Calculated properties

crystal, symmetry, case, theory, remark, result
β-Si3N4, -, "tin on the silicon site (Sn_Si), total magnetic moment 0 μB for q = 0 and 1 μB for q = -1", HSE06 hybrid DFT, "one charge is never the lowest (negative U); such barriers missed their lab check, and real ones can be far lower", "classical e⁻ capture barrier (CCD curve crossing, q_initial = 0) 0.11 eV; non-radiative electron-capture barrier by Marcus theory, starting from charge state 0 0.12 eV"
the gas-phase dissociative electron attachment e⁻ + SiCl2(PH3) → SiCl(PH3)⁻ + Cl, -, -, PBE0-D3(BJ)//ωB97X-D3(BJ), not checked against measurements; a ground state's spin is unsure, thermochemical threshold at 0 K 3.26 eV
Pb, Fm-3m, "(111) top surface, current along [10-1], single crystal with fully diffuse surfaces", r²SCAN + a Boltzmann size-effect model, the phonons aren't converged; the lattice has imaginary phonons at 295 K in one or more functionals, 295 K resistivity of a 5 nm-thick film 26.5 micro-ohm cm; 295 K resistivity of a 10 nm-thick film 21.9 micro-ohm cm; 295 K resistivity of a 20 nm-thick film 19.7 micro-ohm cm
gaseous GeCl2(PMe3)⁻, -, "doublet, anion of: dichloro(trimethylphosphine)germanium", ωB97X-D3(BJ), -, E_ZPE 3.181 eV
intermediate in the aqueous cleavage of the Si-O bond of Si(CH3)2(OH)-OSiH3 (a cluster model of a low-k organosilicate) by HF2⁻, -, "3 further explicit waters, etchant at 1 mol/L, associative path; at this point: adduct", B3LYP-D4/C-PCM, -, Si–O distance to the leaving group 1.966 angstrom; d(Si–F) of the new bond 1.772 angstrom; angle between the newly formed bond and the leaving-group bond 172 degrees
wurtzite GaN with Zn on 12.5% of the cation sites and compensating vacancies on 4.17% of the N sites, -, "unstressed single-domain crystal, disorder represented by a single Ga42Zn6N46 quasirandom cell", GGA-PBEsol, not checked against measurements, "stress-form piezoelectric constant (e33) 0.75 C/m2; stress-form piezoelectric constant (e31) -0.44 C/m2; stress-form piezoelectric constant (e15) -0.29 C/m2; piezoelectric stress constant e31,f of a clamped thin film -0.64 C/m2"
a-In–Ga–Zn–O with cation ratio In:Ga:Zn = 1:4:1, -, "Ga atom (bonded to 5 O; 2.45 Å from the defect) at interstitial H (charge -1; as H on metal; nearest metals Ga at 1.6 Å, Ga at 2.5 Å, In at 2.7 Å, Ga at 2.9 Å and Ga at 3.4 Å)", LAK on r²SCAN geometries, such values missed their lab check; a learned potential made the glass; usually not the lowest form at this charge, ⁷¹Ga quadrupole coupling constant (C_Q) -19.5 MHz
SiHOC(CH3)(CHC(CH3)(O))* → acac* + SiH* on Ni(111), -, acac: acetylacetonate, harmonic transition-state theory on RPBE//rev-vdW-DF2, -, "log10 k_f(200 °C) in s⁻¹ 5.5; log10 k_f(300 °C) in s⁻¹ 6.9; log10 k_f(400 °C) in s⁻¹ 7.8; log10(k_rev/s⁻¹) at 300 °C, per site at unit coverages 10.1"
bare W(110), -, "reaction Hf(NMe2)4 → Hf(NMe2)3* + NMe2* (Hf(NMe2)4 = tetrakis(dimethylamido)hafnium) at a full inhibitor layer of methanethiol (bound by MeSH → CH3S* + ½ H2; 8.1 per nm²), 1.48 nm² cell, gas at 10 Pa", transition-state theory on rev-vdW-DF2//r²SCAN+rVV10, "not checked against measurements; from a constrained structure, not a true saddle; with estimated vibrations", log10 of the rate constant from the adsorbed state in s⁻¹ at 250 °C -43.1
pristine Cu(111), -, "surface Cu atom (bonded to 9 Cu, and to Cl of the adsorbate; level with the adsorbate-free surface's top heavy atom; one of 7 alike) beside the adsorbed product of the step MoCl5 → MoCl4* + Cl*, adsorbate coverage of 1.14 per nm²", r²SCAN on r²SCAN+rVV10 geometries, the product may have lower forms, "Bader atomic charge q(Cu) in the electronic ground state 0.16 e; Bader atomic charge q(Cu) in the core-hole final state, hole charge counted 0.66 e; full span of initial-state Cu 2p3/2 XPS shifts within the set of like atoms (highest − lowest) 0.08 eV"
clean Si-Co-Si trilayer-terminated CoSi2(111), -, "surface Si atom (bonded to 3 Co, and to S of the adsorbate; 0.2 Å above the adsorbate-free surface's top heavy atom) beside adsorbed atomic S, adsorbate coverage of 0.91 per nm²", r²SCAN on r²SCAN+rVV10 geometries, a bond of the surface opens, "Bader atomic charge q(Si) in the electronic ground state 0.69 e; Bader atomic charge q(Si) in the core-hole final state, hole charge counted -0.05 e"
"Sr–Xe pair (neutral atoms, isolated)", -, "lowest-energy state found, with respect to the isolated atoms", scalar-relativistic LDA, not checked against measurements, V(r = 2.4 Å) 2.686 eV; V(r = 2.6 Å) 1.398 eV; V(r = 2.8 Å) 0.736 eV; V(r = 3 Å) 0.390 eV; V(r = 3.25 Å) 0.167 eV; V(r = 3.5 Å) 0.052 eV
near-interfacial C DB (three back bonds to Si) with added H in a stack of SiO2 on {0001}-oriented 4H-SiC, -, "4H-SiC(000-1) C-face/SiO2, interface no. 2, 0.9 Å on the semiconductor side", HISS, one site in one model; a lower structure may be missing; the same calculation in HSE06 missed its lab check, "binding energy of H relative to a free H atom (positive if bound), charge state 0 before and after binding 4.48 eV; H binding energy E_b (vs. free atom, positive = bound, E_F at the 4H-SiC VBM) 4.48 eV; H binding energy E_b (free-atom reference, positive if bound, E_F at 4H-SiC midgap) 4.48 eV; hydrogen binding energy referenced to the isolated atom in the n-type limit (Fermi energy at the CBM of 4H-SiC, positive if favorable) 3.07 eV"
w-AlN, -, "vacancy–hydrogen complex (V_N–H_i), q = 0", r2SCAN meta-GGA, -, "Al Bader charge (mean of 2 atoms, 1.6 Å from defect centre) 2.31 e; net Bader charge of one aluminum atom located 2.5 Å from the center of the defect, for the lower-valued of 2 kinds of site there 1.65 e; partial charge q from Bader analysis of one Al atom 2.5 Å away from the defect center, the higher in signed value of 2 types there 1.81 e; N Bader charge (mean of 4 atoms, 2.6 Å from defect centre) -2.38 e; Bader effective charge of an individual Al atom at a distance of 2.7 Å from the defect center 2.40 e; Bader effective charge of an individual Al atom at a distance of 2.8 Å from the defect center 2.41 e"
"isolated Li atom on unsupported graphene with a tetravacancy centred on one C site, its three neighbours also missing", -, at its adsorption site, r²SCAN+rVV10, -, Q_B(Li) 0.93 e; Hirshfeld spin moment of Li 0.00 Bohr magnetons; total magnetization 0 Bohr magnetons; d_min(Li–C) 2.39 angstrom
amorphous InGaZnO4 of low density (5.24 g/cm³), -, "Ga atom (bonded to 4 O; 3.68 Å from the defect) at an O vacancy holding one H (charge -1; as H on metal; the missing O was bonded to 1 In, 1 Ga and 1 Zn; nearest metals Zn at 1.6 Å, Ga at 2.1 Å, In at 2.7 Å, In at 3.6 Å and In at 3.7 Å)", HSE06 on r²SCAN geometries, "such values missed their lab check; a learned potential made the glass; metals trap two of the electrons, and in HSE06 such forms are almost never as stable as charge +1; includes a lasting rearrangement of the glass", ⁷¹Ga quadrupole coupling constant (C_Q) 14.0 MHz